Calculated properties

Q: What does r²SCAN+rVV10 give for Re 2-mer on Si(111) with a complete CH3 termination of one CH3 on every top Si atom (remark: this method missed its lab check; reactions weren't searched for, so a lower one may exist)?
A: The energy difference E(surface bonds broken) − E(lowest intact form) is -2.93 eV.